First-principles data

Formula, Case, Method, Remark, Average O–Au ICOHP of added O bonded to 3 Au [eV], Mean O-Au bond order (ICOBI) for added O bonded to 3 Au
"initially bare Au(111), after adsorbing 6.9 O per nm²", 0.87 nm² cell, r2SCAN+rVV10, "a rebuilt layer, which a real surface needn't reach; from a provisional projection", -2.73, 0.37